With r2SCAN+rVV10, we obtain for the reaction [I]* + Ru(EtCp)2 → EtCp* + [I]Ru(EtCp) (Ru(EtCp)2 = bis(ethylcyclopentadienyl)ruthenium) at a full inhibitor layer of iodoethane (bound by EtI → C2H5* + I*; 1.7 per nm²) on clean TiN (100) facet (1.78 nm² periodic slab model) (remark: not checked against measurements) an overall energy change of reaction from isolated reactants to isolated products of 2.00 eV.